DFT results

## monoclinic As₃Ca₆P (space group P2₁/c)
r2SCAN+rVV10 results
electron mass 16° off the a-axis: 0.48 m₀
effective electron mass m*e (⊥ to that direction): 0.52 m₀

## BaLu2PdO5 (space group P4/mbm)
r2SCAN results
electron effective mass in the ab plane: 7.6 m₀
electron mass parallel to the c-axis: 1.2 m₀

## monoclinic BaCa₂CdCl₈ (space group P2/m)
r2SCAN+rVV10 results
effective electron mass in the b direction: 0.62 m₀
electron effective mass along an axis tilted 21 degrees from [101̄]: 0.65 m₀
electron effective mass along an axis tilted 20 degrees from [101]: 0.82 m₀

## monoclinic Bi₂F₈Sn (space group C2/m)
r2SCAN results
electron effective mass along an axis tilted 14 degrees from [101̄]: 0.63 m₀
electron effective mass along an axis tilted 14 degrees from [101]: 1.4 m₀
effective electron mass in the b direction: 13 m₀

## C7H3AgN2O6 (space group P21/c)
r2SCAN+rVV10 results
electron effective mass along [100]: 1.5 m₀
effective electron mass in the b direction: 4.8 m₀
me* (⊥ ab): 5.5 m₀

## triclinic Cs₂O₈PdS₂ (space group P1̄)
r2SCAN results
electron effective mass along [100]: 3.2 m₀

## orthorhombic CF₂GdKO₃ (space group Fddd)
r2SCAN results
electron mass parallel to the c-axis: 11 m₀
effective electron mass in the b direction: 42 m₀

## tetragonal AgBiF₄ (space group I4₁md)
r2SCAN results
electron effective mass in the ab plane: 5.5 m₀
electron mass parallel to the c-axis: 1.1 m₀

## orthorhombic Cl₄Cs₃F₃Pb₂ (space group Imm2)
r2SCAN+rVV10 results
electron mass parallel to the c-axis: 0.19 m₀
electron effective mass along [100]: 8.8 m₀

## orthorhombic Cu₂O₄Zn (space group Pbcm)
r2SCAN results
electron mass parallel to the c-axis: 0.42 m₀
effective electron mass in the b direction: 1.6 m₀
electron effective mass along [100]: 14 m₀

## rhombohedral GdRbTe₂ (space group R3̄m)
r2SCAN+rVV10 results
electron effective mass in the ab plane: 0.56 m₀
electron mass parallel to the c-axis: 0.89 m₀

## monoclinic Cl₃N₂PSr₆ (space group C2/m)
r2SCAN+rVV10 results
effective mass of electrons at an angle of 13° to the crystallographic c axis: 0.55 m₀
electron effective mass m* along a direction tilted 13° from the reciprocal axis a*: 0.57 m₀
effective electron mass in the b direction: 0.62 m₀